Simulation summary

When SiGe (P-6m2) (-0.8% [11-20] uniaxial strain) is calculated with DFT-PBE, the lattice constant c is 13.05 Å, the density is 3.822 g/cm³, the mean distance to the nearest neighbour is 2.414 Å, the shortest distance from Si to its first shell of neighbours is 2.390 Å, the longest distance from Si to its first shell of neighbours is 2.435 Å and the mean transverse strain is 0.139 %.
When AlTi2La3O9 (P4/mmm) (under biaxial strain of +1% in the (100) plane) is calculated with DFT-r2SCAN, the lattice constant c is 11.79 Å, the density is 6.348 g/cm³, the mean distance to the nearest neighbour is 2.085 Å, the shortest distance from O to its first shell of neighbours is 1.864 Å, the longest distance from O to its first shell of neighbours is 2.049 Å and the strain normal to the (100) plane is -0.649 %.